With PBEsol on HSE06 geometries, we obtain for a La_Hf center in monoclinic hafnium(IV) oxide (charge +2, spin 3/2, about C1 symmetry, nucleus: O with 2 Hf at 2.05 to 2.22 Å, 1 O at 2.31 Å and 1 La at 2.35 Å, 5.96 Å from the atom with the most spin, mean of 2 alike) (remark: a lower, rearranged state exists) a ¹⁷O A_iso of -12.2 MHz, an anisotropic ¹⁷O hyperfine coupling constant b (A∥ = a + 2b) of -21.7 MHz, an eQV_zz/h at the ¹⁷O nucleus of -6.52 MHz and a Voronoi spin population of the atom of 0.416 electrons.
With r2SCAN ΔSCF on r2SCAN+rVV10 geometries, we obtain for a Si atom (bonded to 4 C) of intact adsorbed SiMe4 on Ru(0001), with a quarter layer of O in hcp hollows (2×2) (coverage 0.99 per nm²) (remark: not checked against measurements) an initial-state part of the Si 2p3/2 shift (relative to Si bonded to 4 C in gaseous SiMe4, after adding the adsorbate-free surface's work function) of 1.01 eV.
Calculations on the second intermediate in the aqueous cleavage of the Sn-O bond of Sn(OH)3-OSn(OH)3 (a cluster model of SnO2) by F⁻ (4 further explicit waters, etchant at 1 mol/L, a path on which the metal first binds the new group; at this point: with the bond whole and a new group other than water on the metal) with ωB97M-V/SMD//B3LYP-D4 yield a Wiberg bond index of the Sn–O bond to the leaving group of 0.41, an IAO partial charge of the central Sn of 1.98 e, an IAO partial charge of the leaving oxygen atom of -0.87 e and a Sn–F Wiberg index for the newly created bond of 0.45.
Calculations on an O atom (neighbours Ga at 1.84 Å (which has 5 O), Ga at 1.87 Å (5 O), In at 2.19 Å (6 O); H at 2.29 Å; 2.29 Å from the defect) at interstitial H (charge 0; as H on metal; nearest metals Ga at 2.0 Å, Ga at 2.7 Å, Ga at 2.8 Å, Ga at 3.0 Å and Ga at 3.1 Å) in amorphous In-Ga oxide (In:Ga = 1:2) with HSE06 on r2SCAN geometries (remark: a learned potential made the glass; this form is never the stable one in HSE06) yield a l = 0 component of the spin population in the atom's PAW augmentation sphere of 0.002 electrons and a p component of the local spin magnetization in the PAW sphere of 0.037 electrons.
With rev-vdW-DF2//r2SCAN+rVV10, we obtain for the etch step (*Si)2(*SiF)Si• + HBr(g) → (*Si)2(*SiF)SiBr + H(g) (the dangling bond taking Br from HBr) on Si(100)(2×1)-F, one F atop each dimer atom (1.18 nm² surface cell) (remark: r2SCAN+rVV10 missed its lab check on barriers; semilocal DFT tends to lower or remove radicals' barriers) a reaction barrier with respect to the adsorbed reactant of 0.68 eV, an ETS − E_separated reactants of 0.41 eV, a reverse activation energy from the adsorbed products of 0.00 eV and an overall activation barrier including product desorption (maximum energy increase from any state to a subsequent one) of 0.73 eV.
With r2SCAN+rVV10, we obtain for the reaction O-Si(SiCl3)Cl2* + H2O + H2O → O-Si(SiCl3)Cl(OH)* + HCl + H2O (co-reactant's ligand exchange; following O-H* + Si2Cl6 → O-Si(SiCl3)Cl2* + HCl; the grafted Si is bonded to one O of the surface; SiCl3 = trichlorosilyl) on hydroxylated α-cristobalite SiO2(101) with 4.9 single silanols per nm² (1.63 nm² surface cell) (remark: not checked against measurements) a binding energy of both co-adsorbed molecules before reaction, negative if bound of -1.20 eV, a reaction energy after desorption of the gaseous product, relative to the separated reactants of 0.04 eV, a best-site reaction energy including product desorption, from separated reactants to separated products (best of the sites found) of -0.30 eV, an E_rxn with the gaseous product still adsorbed, relative to the separated reactants of -0.83 eV and a combined desorption energy of both gas-phase products of 0.87 eV.
With HSE06 ΔSCF on r2SCAN geometries, we obtain for an In atom (with a share of the trapped electrons; neighbours O at 2.14, 2.22, 2.23, 2.25 and 2.32 Å; nearest metal In at 2.94 Å; 2.48 Å from the defect) at interstitial H (charge -1; as a hydroxyl; nearest metals In at 2.5 Å, In at 2.5 Å, In at 2.6 Å, In at 2.8 Å and In at 2.8 Å) in In2O3 in the amorphous state (remark: not checked against measurements; a learned potential made the glass; it may ionize in a larger cell; metals trap two of the electrons, and in HSE06 such forms are almost never as stable as charge +1; includes a lasting rearrangement of the glass; without the cell's charged background, about 0.2 eV higher per unit of positive charge) a ΔEB(In 3d) with respect to the pristine-film In average of -0.76 eV.
Calculations on In_Mo in Mo3Si(110) (Si-terminated, site depth 4.1 Å) with BEEF-vdW on rescaled rev-vdW-DF2 geometries (remark: the same calculation in rev-vdW-DF2 missed its lab check on pure metals) yield an In-on-Mo defect formation energy E_f (chemical potentials: gas-phase InH3 − 3/2 H2 for In, elemental solid for Mo) of 0.94 eV.
With optB88-vdW//rev-vdW-DF2, we obtain for the reaction 8 NiSi2(s) + Ni(PF3)4(g) → 9 NiSi(s) + 4 SiP(s) + 3 SiF4(g) (remark: this method missed its lab check, putting depositions too far uphill) a ΔE_rxn (electronic) of -11.24 eV, a Gibbs reaction energy at 200 °C, all gases at 1 bar each of -12.45 eV, a Gibbs reaction energy at 300 °C, all gases at 1 bar each of -12.67 eV and a Gibbs reaction energy at 400 °C, all gases at 1 bar each of -12.89 eV.
With rev-vdW-DF2, we obtain for the reaction Mo(acac)* → Mo(CH3C(O)CC(CH3)O)* + H* on Mo(110) (acac: acetylacetonate) a breaking C-H bond distance at the TS of 1.59 Å, a rigid-slab imaginary frequency at the first-order saddle point, given as a positive number of 990 cm-1, a net adsorbate charge at the transition state from Bader analysis of -1.30 e and a zero-point energy correction to the forward activation energy of -0.12 eV.
With ωB97M-V//r2SCAN+rVV10, we obtain for aniline adsorbed on 4H-SiC(0001), with one OH on each top Si atom (non-dissociative adsorption, θ = 1.02 nm⁻²) (remark: not checked against measurements; an idealized termination) an E_ads (negative for stable adsorption) of -0.67 eV.
With r2SCAN with semicore states, we obtain for an In atom (bonded to 5 O at 2.07 to 2.29 Å) in low-density amorphous structure of InGaZnO4 at 5.24 grams per cubic centimetre (quenched structure 5, no defects) (remark: such values missed their lab check, which had only other elements; a learned potential made the glass) a ¹¹⁵In quadrupolar coupling constant C_Q of -184 MHz.
With LAK on r2SCAN geometries, we obtain for a Zn atom (bonded to 4 O; 3.69 Å from the defect) at an O vacancy (charge 0; the missing O was bonded to 1 Ga and 2 Zn; nearest metals Ga at 1.5 Å, Zn at 1.6 Å, Zn at 2.6 Å, Ga at 2.9 Å and Zn at 3.7 Å) in amorphous phase of In-Ga-Zn-O with 1:3:6 cation stoichiometry (remark: such values missed their lab check; a learned potential made the glass; includes a lasting rearrangement of the glass) a QCC C_Q for Zn-67 of 27.9 MHz.
With harmonic transition-state theory on r2SCAN+rVV10//rev-vdW-DF2, we obtain for the reaction Ti(CH3CH(CH3)O)3(CH3C(CH3)O)* → Ti(CH3CH(CH3)O)3* + CH3C(CH3)O* on Si-terminated C49-TiSi2(021) (axes a < c < b) (remark: the same calculation in rev-vdW-DF2 missed its lab check on barriers; the surface itself rearranges; the barrier may be too low, as DFT didn't follow the whole path) a log10 of the reverse rate constant in s⁻¹ at 300 °C, per site at unit coverages of -0.2.
Calculations on the gas-phase reaction PH3 + NH3 → PH2(NH2) + H2 with CCSD(T)//PBE0-D3(BJ) (remark: not checked against measurements; the barrier from the reactants' complex may be much higher) yield a ΔH‡ (298 K), one step, relative to separated reactants of 268.9 kJ/mol.
Calculations on the gas-phase reaction B(OiPr)3 + H2O → B(OH)(OiPr)2 + iPrOH with transition-state theory on CCSD(T)//PBE0-D3(BJ) (remark: not checked against measurements; the barrier from the reactants' complex may be much higher) yield a log10 k_eff (s⁻¹) per molecule at 100 Pa co-reactant pressure and 200 °C of -8.5, a log10 k_eff (s⁻¹) per molecule at 100 Pa co-reactant pressure and 300 °C of -6.6 and a log10 k_eff (s⁻¹) per molecule at 100 Pa co-reactant pressure and 400 °C of -5.3.
With PBEsol + spin-orbit coupling + Boltzmann transport, we obtain for the clean, flat bcc W(100) surface (slab supercell with a 161 Å² surface area per side) (remark: the same calculation in r2SCAN missed its lab check; the bare face reconstructs in this cell) a fraction of drift momentum lost in surface scattering, 1 - p (0 if specular) of 0.421, a slope of film resistivity versus inverse thickness per surface, thick-film limit of 8.51 μΩ cm nm, a 1 - p, unrelaxed (0 for a specular surface) of 0.584 and a thickness-normalised excess resistivity Δρ·d for one surface of a thick film, 100% diffuse scattering of 20.21 μΩ cm nm.
Calculations on the reaction Ti(N(CH3)2)(Cp)* → Ti(N(CH3)2)* + (Cp)* on N/Ti-terminated TiN(100) with harmonic transition-state theory on optB88-vdW//rev-vdW-DF2 (remark: the same calculation in rev-vdW-DF2 missed its lab check on barriers) yield a lg(k_fwd/s⁻¹) at 200 °C of -13.1, a lg(k_fwd/s⁻¹) at 300 °C of -8.4, a lg(k_fwd/s⁻¹) at 400 °C of -5.1 and a log10 of the reverse rate constant in s⁻¹ at 300 °C, per site at unit coverages of 7.9.
Calculations on gaseous MoCp(OH) (name: (cyclopentadienyl)(hydroxo)molybdenum) with ωB97X-D3(BJ) yield a zero point energy (ZPE) of 2.621 eV.
Calculations on the calcium–yttrium neutral-atom pair in isolation (putative electronic ground state) with scalar-relativistic r2SCAN yield a HOMO eigenvalue at an interatomic distance of 2 Å of -2.31 eV, a HOMO eigenvalue at an interatomic distance of 2.2 Å of -2.60 eV, a HOMO eigenvalue at an interatomic distance of 2.4 Å of -2.65 eV, a HOMO eigenvalue at an interatomic distance of 2.6 Å of -3.02 eV and a HOMO eigenvalue at an interatomic distance of 2.8 Å of -3.14 eV.
Calculations on a free-standing (100) film of 6 cation layers cut from polar orthorhombic (Pca21) Hf0.5Zr0.5O2 (polar axis c, Hf and Zr in alternate planes, with 2 HCl taken up on each face per 26 Å² cell) with HSE06 on r2SCAN+rVV10 geometries (remark: this method missed its lab check; sensitive to the arrangement of H; the k-mesh can miss a band edge) yield an IP (bulk VBM, P⁺ surface) of 9.45 eV and an ionization energy (IE) from the bulk VBM at the face with negative polarization charge of 9.69 eV.
Calculations on an isolated slab with 6 metal-atom layers built from bulk P42/nmc Hf0.5Zr0.5O2 in the (101) orientation (indexed on a 3.6 × 3.6 × 5.2 Å cell, Hf and Zr in alternate planes, bare, doped with 2 Gd for Hf and 1 O vacancy per 45 Å² cell, dopants in the outermost cation layer) with one-shot HSE06 on r2SCAN+rVV10 orbitals and geometries (remark: the same calculation in r2SCAN+rVV10 missed its lab check; the doped film is only metastable; the doped film is only metastable with the dopants in the middle) yield an energy of segregation from the middle of the film (negative if exothermic) of -0.698 eV per Gd.
With transition-state theory on rev-vdW-DF2//r2SCAN+rVV10, we obtain for the reaction imidazole → N2C3H3* + H* (by N-H scission) on a-Al2O3 with an OH site density of 7.2 sites/nm² (in-plane cell area 1.11 nm², pressure of the gas 10 Pa) (remark: this method missed its lab check on sticking probabilities; one patch of a glass that a learned potential made; the slab has a lower form; with estimated vibrations) a log10 of the first-order rate constant for reaction of the adsorbed species, in s⁻¹, at 250 °C of -5.3.
Calculations on the aqueous oxidation of the Si-Si bond of Si(OH)-Si at a corner of a ten-atom cage cut from silicon and capped with H, as on a (111) face (a cluster model of silicon) by HO2⁻ (multistep oxidation in 1 M etchant with 3 extra explicit solvent waters) with LC-ωPBE-D3(BJ)/SMD//B3LYP-D4 (remark: this method missed its lab check) yield a Gibbs energy change ΔG for forming the prereaction complex from the separated reactants at 25 °C of -6.8 kJ/mol, a Gibbs energy of activation Δ‡G for TS1 measured from the isolated reactants (formation of the Si-O bond, 25 °C) of 33.2 kJ/mol, a Gibbs free energy change for forming the intermediate adduct from the separated reactants at 25 °C of 19.6 kJ/mol, a TS2 free energy relative to the sum of the isolated reactants (Si-O forms as Si-Si and O-O break with H transfer, T = 25 °C) of 44.2 kJ/mol and a Gibbs energy ΔG of the post-reactive complex relative to the reactants at infinite separation (25 °C) of -496.9 kJ/mol.